First-principles data

* As dangling bond backed by two Ga and one As, near the Al₂O₃/As-terminated GaAs(001) interface, 1.2 Å into the GaAs from interface 1, the upper As-terminated (001) face of GaAs against Al2O3, total charge -1, reaction: As-H + H in a bond of the channel → bare As + H2: r2SCAN (remark: one path at one site in one model; the bonds that change differ from those named; not checked against measurements) barrier for the forward reaction 1.35 eV, reverse barrier 1.27 eV, reaction energy, ΔE 0.08 eV
* a single Ru adatom on monolayer WSe2 under 1.5% of biaxial tension: r²SCAN+rVV10 (remark: this method missed its lab check on metal adatoms) adsorption energy relative to the free atom (negative = bound) -2.269 eV